First-principles data

compound	space group	case	theory	remark	result
wurtzite BeO	P63mc	Li on Be's site next to a vacancy of Be, in its lowest form at each charge	HSE06 hybrid DFT	the pair may not be bound; not checked against measurements	(-/2-) charge transition level above the VBM 2.43 eV; pressure coefficient of the (-1/-2) transition level relative to the valence band maximum 9 meV/GPa; pressure coefficient of the depth of the (-1/-2) charge transition level below the conduction band edge 41 meV/GPa
bare Rh(111)	-	F atom (in F5W; bonded to W, and to Rh of the surface; one of 2 alike) of the adsorbed product of the step WF6 → WF5* + F*, coverage 1.01 per nm²	PBEsol ΔSCF on r²SCAN+rVV10 geometries	not checked against measurements; the product may have lower forms	F 1s BE shift (after adding the work function of the surface without adsorbates, reference: F attached to W in WF6 vapor) -3.98 eV
Ruddlesden-Popper phase Sr4Ti3O10 with 2 Pb substituted for Sr in a cell of 2 formula units	-	lowest arrangement found, stress-free, space group P-1, the ideal Ruddlesden-Popper cell's axes a ≤ b	r²SCAN+rVV10	not checked against measurements; functionals disagree on whether it's polar; includes local shifts around the defects	ionic polarisation using formal charges 0.0 μC/cm2
monoclinic ZrO2	P21/c	Cl on O's site next to Nb on Zr's site, in its lowest form at each charge	HSE06 hybrid DFT	not checked against measurements	relaxation volume in charge state -1 with the Fermi level at the valence band maximum 5.2 Å³; V_rel (q = -1, EF = CBM) 5.7 Å³
(101)-oriented alpha-cristobalite SiO2 with 4.9 Q3 Si-OH surface sites per nm²	-	band of the free N-H stretch of hydrogen-bonded NH2 bonded to Mo (one mode per cell) at the reacting site after the step O-MoOCl3* + NH3 → O-MoOCl2(NH2)* + HCl (earlier: MoOCl4 binds at O-H and loses Cl as HCl), 1.6 nm² cell	DFT (PBEsol)	not checked against measurements; the product may have lower forms; rough, from few k-points	per-cell infrared absorption intensity summed over x and y in the surface plane 50 km/mol
antipolar Pbca phase of HfO2 with Si and Ti substituted on 3.12% and 3.12% of the cation sites, respectively	-	stress-free, one quasi-random Hf30SiTiO64 cell	DFT-LDA	not checked against measurements	minimum pseudocubic lattice parameter 4.930 Å; middle pseudocubic lattice parameter 4.991 Å; largest of the three pseudocubic cell lengths 5.151 Å
gas-phase dissociation YCl3(SMe2) → YCl2(SMe2) + Cl	-	-	CCSD(T)//ωB97X-D3(BJ)	not checked against measurements	bond cleavage energy at 0 K 5.74 eV
reaction Mo((CH3)3CN)2Cl2* → Mo(CH3C(CH2)(CH3)N)((CH3)3CN)Cl2* + H* on Mo(110) precovered with 3.4 C2H5 per nm²	-	1.75 nm² cell	harmonic transition-state theory on RPBE//rev-vdW-DF2	may be too fast, as any rise to the separated fragments isn't counted	log₁₀ of the reaction probability per gas-surface collision at 300 °C, without blocking by the layer -19.3